r2SCAN on HSE06 geometries run on baddeleyite (ZrO2), nitrogen–aluminum complex (N_O–Al_Zr), charge +1, spin 1/2, on the O site with 3 Zr at a mean 2.09 Å, about C1 symmetry, nucleus: Zr with 7 O at 2.01 to 2.37 Å, 2.97 Å from the atom with the most spin (remark: this charge is never the stable one; the isotropic part lacks core polarization; in a test radical the isotropic part was over 25% off the all-electron value) finished: anisotropic component (A∥ − A_iso)/2 of the ⁹¹Zr hyperfine tensor = -1.82 MHz